Computed values

harmonic transition-state theory on r²SCAN+rVV10//rev-vdW-DF2 gives the reaction RuCp2* + H* → Ru(Cp)* + CpH* on Ru(0001) precovered with 10.1 H per nm² (lateral cell area: 1.59 nm²) (remark: the same calculation in rev-vdW-DF2 missed its lab check on clean surfaces' barriers; the search may have missed a lower arrangement of the layer; the path may rise further; only an estimate, as no saddle converged; may be too fast, as any rise to the separated fragments isn't counted) a log10 of the forward rate constant in s⁻¹ (200 °C, per site at unit coverages) of -7.4, a log10 of the forward rate constant in s⁻¹ (300 °C, per site at unit coverages) of -3.8 and a log10 of the forward rate constant in s⁻¹ (400 °C, per site at unit coverages) of -1.2.
harmonic transition-state theory on RPBE//rev-vdW-DF2 gives the reaction MoF* + H* → Mo* + HF* on Si-terminated tetragonal MoSi2(112) (remark: the saddle is only one stage's, and another may be higher; DFT didn't follow the whole path) a log10 of the forward rate constant in s⁻¹ (200 °C, per site at unit coverages) of -8.4, a log10 of the forward rate constant in s⁻¹ (300 °C, per site at unit coverages) of -4.5, a log10 of the forward rate constant in s⁻¹ (400 °C, per site at unit coverages) of -1.8 and a log10 of the backward rate constant in s⁻¹ (300 °C, per site at unit coverages) of 12.4.